DFT results

Compound & Case & Functional & Remark & Result \\
\hline
amorphous SiO$_2$ surface with 1.4 free OH/nm² & etch step (*O)SiF3 + H2O(g) → *OH + SiF3(OH)(g) (H2O breaking the last Si-O back bond; once the site has reacted with 2 HF), Si center with bond distances of 1.56, 1.57 and 1.58 Å to F and 1.59 Å to O before reaction, 1.59 Å bond cleaved, 1.45 nm² simulation cell & transition-state theory on HSE06-D3(BJ)//r2SCAN+rVV10 & r2SCAN+rVV10 missed its lab check on barriers; a higher saddle may lie on the way; one patch of a glass that a learned potential made; one site of one small amorphous model; the surface is metastable, as it has a lower form & log10 of the elementary-step rate per free surface site in s⁻¹ from the gas at p = 1 Torr and T = 25 °C -7.3; log10 of the elementary-step rate per free surface site in s⁻¹ from the gas at p = 1 Torr and T = 250 °C -3.6; log10 of the elementary-step rate per free surface site in s⁻¹ from the gas at p = 1 Torr and T = 600 °C -1.6; log₁₀ of the surface reaction rate constant k (s⁻¹) from the adsorbed state at 25 °C -4.8; log₁₀ of the surface reaction rate constant k (s⁻¹) from the adsorbed state at 250 °C 2.2; log₁₀ of the surface reaction rate constant k (s⁻¹) from the adsorbed state at 600 °C 5.9 \\
dimerized silicon (100)-(2×1) with one Si–H bond per dimer atom & reaction Si-H* + SiH3Me → Si-SiH2Me* + H2 (ligand exchange on a hydrogen-ended surface), simulation box cross-sectional area: 1.18 nm2 & transition-state theory on rev-vdW-DF2//r2SCAN+rVV10 & not checked against measurements; a lower path may exist & common logarithm of the reaction rate in s⁻¹ per open site under 1 Torr of reactant gas at 100 °C -25.8; common logarithm of the reaction rate in s⁻¹ per open site under 1 Torr of reactant gas at 200 °C -19.9; common logarithm of the reaction rate in s⁻¹ per open site under 1 Torr of reactant gas at 300 °C -16.0; common logarithm of the reaction rate in s⁻¹ per open site under 1 Torr of reactant gas at 400 °C -13.2; log10 k for the surface reaction of the adsorbed reactant (k in s⁻¹, 100 °C) -19.2; log10 k for the surface reaction of the adsorbed reactant (k in s⁻¹, 200 °C) -12.7 \\
Ge(111), with one H on each top Ge atom & etch step (*Ge)SiH2Cl + H2O(g) → *GeH + SiH2Cl(OH)(g) (H2O breaking the last Si-Ge back bond), 1.25 nm² cell & transition-state theory on RPBE//r2SCAN+rVV10 & r2SCAN+rVV10 missed its lab check on barriers & log10 of the elementary-step rate per free surface site in s⁻¹ from the gas at p = 1 Torr and T = 25 °C -19.3; log10 of the elementary-step rate per free surface site in s⁻¹ from the gas at p = 1 Torr and T = 250 °C -10.4; log10 of the elementary-step rate per free surface site in s⁻¹ from the gas at p = 1 Torr and T = 600 °C -5.6 \\